{"formula": "loss of one I atom from adsorbed AlFI3 to the surface, forming AlFI2* and I*, on Al-terminated Al3Ti(110)", "xc": "harmonic transition-state theory on RPBE//rev-vdW-DF2", "log10 of the forward rate coefficient in s⁻¹ at 200 °C": 6.3, "log10 of the forward rate coefficient in s⁻¹ at 300 °C": 7.4, "log10 of the forward rate coefficient in s⁻¹ at 400 °C": 8.2, "log10 k_b (s⁻¹ per site, unit coverages) at 300 °C": 1.3}
{"formula": "elementary step PF2* + * → PF* + F* on Rh(111)", "xc": "harmonic transition-state theory on r2SCAN+rVV10//rev-vdW-DF2", "remark": "the same calculation in rev-vdW-DF2 missed its lab check on barriers; the slab's lower magnetic state isn't used", "log10 of the forward rate coefficient in s⁻¹ at 200 °C": 4.0, "log10 of the forward rate coefficient in s⁻¹ at 300 °C": 5.6, "log10 of the forward rate coefficient in s⁻¹ at 400 °C": 6.7, "log10 k_b (s⁻¹ per site, unit coverages) at 300 °C": 7.3}
{"formula": "surface dissociation step H2(ad) → 2 H(ad) on molybdenum(321) with a pre-existing silicon coverage of 16.2 atoms per nm²", "case": "1.11 nm² surface supercell", "xc": "harmonic transition-state theory on r2SCAN+rVV10//rev-vdW-DF2", "remark": "the same calculation in rev-vdW-DF2 missed its lab check on clean surfaces' barriers", "log10 of the forward rate coefficient in s⁻¹ at 200 °C": 4.1, "log10 of the forward rate coefficient in s⁻¹ at 300 °C": 5.0, "log10 of the forward rate coefficient in s⁻¹ at 400 °C": 5.7, "log10 k_b (s⁻¹ per site, unit coverages) at 300 °C": 3.6, "log10 of the reaction probability per gas-surface collision at 300 °C": -6.6}
{"formula": "reaction MoBr4* + Si* → MoBr3* + SiBr* on Mo/Si-terminated tetragonal MoSi2(110)", "xc": "harmonic transition-state theory on RPBE//rev-vdW-DF2", "log10 k_fwd (s⁻¹ per site, unit coverages) at 200 °C": 2.4, "log10 k_fwd (s⁻¹ per site, unit coverages) at 300 °C": 4.3, "log10 k_fwd (s⁻¹ per site, unit coverages) at 400 °C": 5.6, "log10 k_b (s⁻¹ per site, unit coverages) at 300 °C": 9.0}
{"formula": "reaction Cu(hfac)* + O* → Cu(CF3C(O)CC(CF3)O)* + OH* on Cu(111)", "case": "hfac: hexafluoroacetylacetonate", "xc": "harmonic transition-state theory on rev-vdW-DF2", "remark": "this method missed its lab check on barriers", "log10 k_fwd (s⁻¹ per site, unit coverages) at 200 °C": -3.6, "log10 k_fwd (s⁻¹ per site, unit coverages) at 300 °C": -0.7, "log10 k_fwd (s⁻¹ per site, unit coverages) at 400 °C": 1.3, "log10 k_b (s⁻¹ per site, unit coverages) at 300 °C": 1.1}
{"formula": "the reaction CCHCCHCHCC* → CCHCHCCHC* + C* on Ru(0001)", "xc": "harmonic transition-state theory on rev-vdW-DF2", "remark": "this method missed its lab check on barriers", "log10 of the forward rate coefficient in s⁻¹ at 200 °C": 1.5, "log10 of the forward rate coefficient in s⁻¹ at 300 °C": 3.5, "log10 of the forward rate coefficient in s⁻¹ at 400 °C": 4.9, "log10 k_b (s⁻¹ per site, unit coverages) at 300 °C": -2.8}
{"formula": "surface decomposition of CH3CH2CH* to CH3CH2C* + H* on the Si termination of TiSi2(111) in the C54 phase", "xc": "harmonic transition-state theory on RPBE//rev-vdW-DF2", "log10 of the forward rate coefficient in s⁻¹ at 200 °C": 7.3, "log10 of the forward rate coefficient in s⁻¹ at 300 °C": 8.3, "log10 of the forward rate coefficient in s⁻¹ at 400 °C": 9.0, "log10 k_b (s⁻¹ per site, unit coverages) at 300 °C": 10.0}
{"formula": "reaction Al(dmap)I2* → Al(dmap)I* + I* on Al/Ni-terminated NiAl(110)", "case": "dmap: 1-dimethylamino-2-propoxide", "xc": "harmonic transition-state theory on r2SCAN+rVV10//rev-vdW-DF2", "remark": "the same calculation in rev-vdW-DF2 missed its lab check on barriers; a bond is so stretched that an adsorbate may be little more than its pieces; the barrier may be far too high, as the path may not begin at the reactant's lowest pose; the path may not begin at the reactant's pose; no saddle was found on the path", "log10 of the forward rate coefficient in s⁻¹ at 200 °C": 3.9, "log10 of the forward rate coefficient in s⁻¹ at 300 °C": 5.6, "log10 of the forward rate coefficient in s⁻¹ at 400 °C": 6.8}
{"formula": "elementary step CH3CH(CH)NC(CH3)O* + * → CH3CH(C)NC(CH3)O* + H* on Co(0001)", "xc": "harmonic transition-state theory on rev-vdW-DF2", "remark": "this method missed its lab check on barriers", "log10 of the forward rate coefficient in s⁻¹ at 200 °C": 9.8, "log10 of the forward rate coefficient in s⁻¹ at 300 °C": 10.4, "log10 of the forward rate coefficient in s⁻¹ at 400 °C": 10.8, "log10 k_b (s⁻¹ per site, unit coverages) at 300 °C": 8.6}
{"formula": "elementary step CH3C(O)CHCHCHCH* + * → CH3C(O)CHCCHCH* + H* on Ir(111)", "xc": "harmonic transition-state theory on rev-vdW-DF2", "remark": "this method missed its lab check on barriers", "log10 of the forward rate coefficient in s⁻¹ at 200 °C": 9.8, "log10 of the forward rate coefficient in s⁻¹ at 300 °C": 10.5, "log10 of the forward rate coefficient in s⁻¹ at 400 °C": 10.9, "log10 k_b (s⁻¹ per site, unit coverages) at 300 °C": 6.7}
{"formula": "the reaction CH2NC* → CH2* + CN* on Ni-terminated δ-Ni2Si(100) (axes b < a < c)", "xc": "harmonic transition-state theory on rev-vdW-DF2", "remark": "this method missed its lab check on barriers", "log10 of the forward rate coefficient in s⁻¹ at 200 °C": 5.4, "log10 of the forward rate coefficient in s⁻¹ at 300 °C": 6.7, "log10 of the forward rate coefficient in s⁻¹ at 400 °C": 7.6, "log10 k_b (s⁻¹ per site, unit coverages) at 300 °C": 3.5}
{"formula": "surface reaction CNH2_ads → NH2_ads + C_ads at the Si-terminated (111) surface of CoSi2", "xc": "harmonic transition-state theory on RPBE//rev-vdW-DF2", "log10 of the forward rate coefficient in s⁻¹ at 200 °C": -4.3, "log10 of the forward rate coefficient in s⁻¹ at 300 °C": -1.3, "log10 of the forward rate coefficient in s⁻¹ at 400 °C": 0.9}